tetragonal V₂MoO₆(100) [No. 136], t_film = 4.7 Å
functional: PET-OMat-S (machine-learned potential)
surface formation energy: 1.15 J m⁻²

monoclinic InMoO₄F [No. 12], P_O (site 3 of 3), on 1 of 16 sublattice sites
functional: LDA
total magnetic moment per cell: 1 Bohr magnetons
maximum site-projected spin moment: 0.662 Bohr magnetons

hexagonal Zr₂NiZn₃(10-10) [No. 194], t_film = 4.4 Å
functional: HSE06
WF: 3.41 eV

cubic PdNi₄S₈ [No. 216]
functional: HSE06
D(E) averaged from about 0.4 eV below to about 0.4 eV above E_F: 0.214 states/eV per atom